When monoclinic scandium zirconium titanium nitride (ScZr2Ti3N6) (space group C2/m, No. 12) is calculated with r2SCAN, the average atomic basin volume of scandium from Bader analysis is 8.5 Å³, the average atomic basin volume of zirconium from Bader analysis is 10.9 Å³, the average atomic basin volume of titanium from Bader analysis is 8.1 Å³ and the average atomic basin volume of nitrogen from Bader analysis is 12.2 Å³.
We ran r2SCAN+SOC on hexagonal manganese nickel zinc nitride (Mn4NiZnN2) (space group P-6m2, No. 187) and found that its orbital contribution to the Ni magnetic moment with spins oriented along the a axis is 0.027 μ_B and its nickel orbital moment m_orb for S ∥ c is 0.034 μ_B.
When tetragonal potassium gallium iodide (K2GaI5) (space group I4mm, No. 107) is calculated with r2SCAN+rVV10, the basal-plane hole effective mass is 0.75 m_0 and the hole eff. mass (c direction) is 3.5 m_0.
We ran r2SCAN on tetragonal magnesium cadmium zinc sulfide (MgCdZn2S4) (space group I-42m, No. 121) and found that its mean Bader charge on magnesium atoms is 1.67 e, its mean Bader charge on cadmium atoms is 0.92 e, its mean Bader charge on zinc atoms is 0.97 e and its mean Bader charge on sulfur atoms is -1.13 e.
When orthorhombic strontium lanthanum indium selenide (Sr2LaInSe5) (space group Cmc21, No. 36) is calculated with r2SCAN+rVV10, the second-order elastic constant C44 is 22.0 GPa, the second-order elastic constant C55 is 32.6 GPa and the second-order elastic constant C66 is 24.0 GPa.
When tetragonal Sc-Ti-Rh-Al compound ScTiRh4Al2 (space group P4/mmm, No. 123) is calculated with r2SCAN, the dip position in the reflection spectrum is 500 nm and the reflectance R(λ_dip) is 33 %.
When ThIrIn5 (space group P4/mmm) is calculated with r2SCAN, the V_zz at the Th nucleus is -4.69 ×10²¹ V/m², the (V_xx − V_yy)/V_zz at the Th site is 0.00, the modulus of the thorium nuclear quadrupole coupling e²Qq/h is 353 MHz and the frequency of the uppermost Th NQR line is 106 MHz.
We ran r2SCAN+U on triclinic sodium copper uranium iodide (NaCu2UI8) (space group P-1, No. 2) and found that its V/N is 39.4 Å³ per atom.